RPBE//rev-vdW-DF2 run on the reaction AlH(N(CH3)2)2* → AlH(N(CH3)2)* + N(CH3)2* on Al-terminated Al3Ta(110) (remark: this method puts whole depositions too far uphill) finished: ΔE of reaction with adsorbates at infinite separation = 0.45 eV
rev-vdW-DF2//r²SCAN+rVV10 run on pristine W(110), reaction Hf(NMe2)4 → Hf(NMe2)3* + NMe2* (Hf(NMe2)4 = tetrakis(dimethylamido)hafnium) at a full inhibitor layer of butyl(dimethylamino)dimethylsilane (bound by SiMe2(nBu)(NMe2) → SiC8H20N* + ½ H2; 2.0 per nm²), less one molecule per cell,, 1.48 nm² cell (remark: not checked against measurements) finished: reaction energy with the products still adsorbed, referenced to the separated reactants = -1.26 eV
RPBE//rev-vdW-DF2 run on surface reaction SiHOC(CH3)(CHC(CH3)(O))_ads → acac_ads + SiH_ads on Ir(211), acac: acetylacetonate (remark: not checked against measurements) finished: ΔE of reaction with adsorbates at infinite separation = -0.79 eV
r²SCAN+rVV10 run on TiO2 (amorphous), reaction Ti-O + HF → Ti-F + H-O of one molecule with one Ti-O bond, lowest found in a search over such bonds (remark: this method missed its lab check on reaction energies; a learned potential made the glass; the search is unsure in glasses with a metal; the attacked bond doesn't fully break) finished: ΔE_r with respect to the isolated gas molecule and the empty glass host (exothermic if < 0) = -1.33 eV
r²SCAN+rVV10 run on Si(001)-2x1:H, reaction H(g) + H* → H2(g) (abstraction by a radical) at a surface Ge atom next to Ge, 2.36 nm² cell (remark: not checked against measurements) finished: reaction energy ΔE, separated reactants → separated products = -1.45 eV, pre-desorption reaction energy, from separated reactants to adsorbed products = -1.47 eV, desorption energy of the volatile product = 0.02 eV
HSE06-D3(BJ)//r²SCAN+rVV10 run on amorphous SiO2 with a surface Si-CH3 density of 4.1 nm⁻², etch step (*O)2Si(CH3)2 + HF(g) + HF(g) → (*O)2SiF(CH3) + CH4(g) + HF(g) (HF replacing CH3, with a second HF as the proton's relay), at the Si that starts bonded to O at 1.64, O at 1.65, C at 1.84 and C at 1.85 Å, whose 1.85 Å bond breaks, 1.45 nm² cell (remark: not checked against measurements; may include the release of crowding strain; one patch of a glass that a learned potential made; one site of one small amorphous model) finished: overall reaction energy (isolated reactants to isolated products) = -1.51 eV, energy change on forming the adsorbed products from the separated reactants = -2.03 eV
RPBE//rev-vdW-DF2 run on surface reaction Mo(OH)* + H* → Mo* + H2O* on the Si-terminated Mo5Si3(110) surface (remark: this method puts whole depositions too far uphill) finished: ΔE of reaction with adsorbates at infinite separation = 1.81 eV
rev-vdW-DF2 on r²SCAN+rVV10 geometries run on amorphous SiC:H with a hydrogen content of 42 at.% (simulation cell Si40C44H60), reaction Si-H + HF → Si-F + H2 of one molecule with one Si-H bond, at one 1.5 Å bond picked for a low product, with the attacked Si bonded to 1 H and 3 C, and the leaving H to 1 Si (remark: the same calculation in r2SCAN+rVV10 missed its lab check on reaction energies; the glass is a bond-switching model) finished: energy change on reaction (starting from the free gas and the empty glass, by-product lost to the gas phase, negative if energetically favoured) = -1.44 eV
RPBE//rev-vdW-DF2 run on the reaction Al(EtCp)Cl2* → AlCl2* + (EtCp)* on Al/Co-terminated CoAl(110) (remark: this method puts whole depositions too far uphill) finished: ΔE of reaction with adsorbates at infinite separation = -0.03 eV
RPBE//r²SCAN+rVV10 run on bare Ru(0001), reaction SiH2* → SiH* + H* (further dissociation; following SiH4 → SiH3* + H* and then SiH3* → SiH2* + H*; the grafted Si is bonded to three Ru of the surface), 1.01 nm² cell (remark: not checked against measurements; a ligand had already left the adsorbed group, unlike in the equation; the starting fragment isn't quite the equation's) finished: ΔE_rxn = 0.29 eV, reaction energy to the product at the most stable site found = 0.10 eV
RPBE//rev-vdW-DF2 run on the reaction SiO* → O* + Si* on Al-terminated Al3Ti(110) (remark: not checked against measurements) finished: ΔE of reaction with adsorbates at infinite separation = -0.95 eV
optB88-vdW//rev-vdW-DF2 run on the reaction cyclo[CH2CH2CHCHCH]* → CpH* + H* on N/Ti-terminated TiN(100) (remark: not checked against measurements) finished: ΔE of reaction with adsorbates at infinite separation = 0.87 eV
PBE0-D3(BJ) on r²SCAN+rVV10 geometries run on amorphous SiBCN with 8% H (modelled as Si28B24N54C8H10), reaction Si-N + HF → Si-F + H-N of one molecule with one Si-N bond, at one 1.83 Å bond picked for a low product, with the attacked Si bonded to 3 N and 1 C, and the leaving N to 1 B and 2 Si at angles of 97° and 127° to the bond (remark: the same calculation in r2SCAN+rVV10 missed its lab check on reaction energies; the glass is a bond-switching model; this glass's gap and easiest reactions may be those of defects) finished: ΔE_r with respect to the isolated gas molecule and the empty glass host (exothermic if < 0) = -2.98 eV
r²SCAN+rVV10//rev-vdW-DF2 run on the reaction BO* → B* + O* on Al/Ir-terminated IrAl(110) (remark: not checked against measurements) finished: ΔE of reaction with adsorbates at infinite separation = 0.89 eV
RPBE//rev-vdW-DF2 run on the reaction Ru(EtCp)* → Ru* + (EtCp)* on Al-terminated RuAl(100) (remark: this method puts whole depositions too far uphill) finished: ΔE of reaction with adsorbates at infinite separation = 1.45 eV
r²SCAN+rVV10 run on pristine Mo(110), reaction Hf(NMe2)4 → Hf(NMe2)3* + NMe2* (Hf(NMe2)4 = tetrakis(dimethylamido)hafnium) at a full inhibitor layer of ethanol (bound by EtOH → C2H5O* + ½ H2; 5.9 per nm²), 1.54 nm² cell (remark: not checked against measurements; a product has no bond to the surface, and might desorb) finished: reaction energy with the products still adsorbed, referenced to the separated reactants = 1.51 eV